Computed values

formula  symmetry  system  functional  remark  result
HfZrO4  Pc  La on Hf's site next to Si on Hf's site, an ordered alloy  HSE06 hybrid DFT  -  binding energy for La_{Hf}^- + Si_{Hf}^+ -> (La_{Hf}-Si_{Hf})^0 (isolated defects minus complex) 0.69 eV
m-HfO2  -  sulfur at the oxygen position paired with interstitial oxygen  PBE0  S_O–O_i(0) has rearranged away from the named sites  binding energy for S_{O}^0 + O_{i}^0 -> (S_{O}-O_{i})^0 (isolated defects minus complex) 1.99 eV